Cu<sub>2</sub>AuPd<sub>5</sub> (space group I4/mmm, tetragonal), point defect Cd<sub>Cu</sub>, 25% Cd; HSE06 hybrid DFT; DOS near E<sub>F</sub> (about ±0.4 eV): 0.549 states/eV per atom
CdFrI<sub>3</sub> (space group C2/m, monoclinic), (001) face, 18.2 Å film; HSE06 hybrid DFT; specific surface energy: 0.0 J m-2
Ga<sub>9</sub>AgY<sub>2</sub> (space group P4/mmm, tetragonal), neutral point defect Ag<sub>Y</sub>, 24-atom cell, from the pure elements; MACE-MPA-0 (machine-learned potential); formation energy: 2.2 eV
SnCs<sub>2</sub>Cl<sub>3</sub>Br (space group I4mm, tetragonal); r²SCAN+SOC (remark: doubtful: it includes the strain energy of another functional's geometry); E<sub>f</sub>: -1.8 eV per atom
WNb<sub>4</sub>TiC<sub>4</sub> (space group P-1, triclinic), point defect Sc<sub>Ti</sub>, 1 in 4; SevenNet-l3i5 (machine-learned potential); energy of substitution: 0.5 eV
Ga<sub>4</sub>Ni<sub>3</sub>CoIr<sub>4</sub>Fe<sub>2</sub>Hf<sub>2</sub> (space group Fmm2, orthorhombic); BEEF-vdW; DOS near E<sub>F</sub> (about ±0.4 eV): 0.569 states/eV per atom; spin polarization near the Fermi level: -37.60 %; maximum site-projected spin moment: 2.564 Bohr magnetons
Ti12HfIn3 (space group Imm2); DFT (PBEsol); DOS near E<sub>F</sub> (about ±0.4 eV): 1.221 states/eV per atom; ΔH<sub>mix</sub> relative to Ti<sub>3</sub>In (P63/mmc) and Ti<sub>3</sub>Hf (P63/mmc): 16.52 meV atom⁻¹
La4Po3Te (space group Pm-3m); rev-vdW-DF2; mean atomic volume: 36 Å³/atom